DFT results

Formula & Space group & Case & Method & Remark & Surface energy [J/m2] \\
\hline
hexagonal WCu$_5$(10$\bar{1}$0) slab & P6$_3$22 & 7.7 Å thick film & EAM (force field) & - & 2.06 \\
orthorhombic NiFe(001) slab & Pmma & 12.9 Å thick film & EAM (force field) & - & 1.57 \\
Sn2Si3C4Ge & P3m1 & (11-20) surface, 3.4 Å film & LDA & doubtful: it includes the strain energy of another functional's geometry & 1.17 \\
monoclinic HfSnO$_4$(001) slab & P2$_1$/c & 5.3 Å thick film & PBEsol & - & 1.40 \\
Si2CGe & P3m1 & (11-20) surface, 5.1 Å film & PBE & doubtful: it includes the strain energy of another functional's geometry & 0.54 \\
orthorhombic MgAg$_2$(001) slab & Immm & 17.7 Å thick film & PET-OMAD-S (machine-learned potential) & - & 1.25 \\
tetragonal GaPO$_4$(100) slab & I$\bar{4}$ & 4.9 Å thick film & SevenNet-0+D3(BJ) (machine-learned potential) & - & 0.92 \\
fluorite-type PtAl$_2$(110) slab & Fm$\bar{3}$m & 4.2 Å thick film & PBEsol & doubtful: it includes the strain energy of another functional's geometry & 1.54 \\